Computed values

SrLaIr4Ge4 (Cmmm, orthorhombic) / PBEsol / bulk modulus: 133 GPa
Sc2NiAg (P4/mmm, tetragonal) / PET-OMat-S (machine-learned potential) / bulk modulus: 88 GPa